DFT results

MS0 run on HfZrS3Te (P-3m1), neutral Zr vacancy, 36 atoms per supercell, pure elements as reference (remark: doubtful: it includes the strain energy of another functional's geometry) finished: formation energy = 4.39 eV